Simulation summary

With HSE, we obtain for substitutional calcium on the aluminum site in luzonite Ga3AlAs4 (alloy with ordered site occupancies) (remark: not converged with the cell's size; not checked against measurements) an emission linewidth at 300 K for electron capture by the 0 charge state of 0.26 eV.
With HSE, we obtain for substitutional iridium on the magnesium site in MgAl2O4 spinel (space group Fd-3m, No. 227) an emission linewidth at 300 K for electron capture by the +1 charge state of 0.80 eV.